First-principles data

TaOS [Pmn21], on the lattice of TaOSe by PBE => density of states within about 0.2 eV of the Fermi level 0.424 states/eV per atom
ReTaS₂Te₂ [P3m1], (0001) biaxial strain, ε∥ = +1.5%, ε⊥ = 0 by r2SCAN+rVV10 => density of states within about 0.2 eV of the Fermi level 0.784 states/eV per atom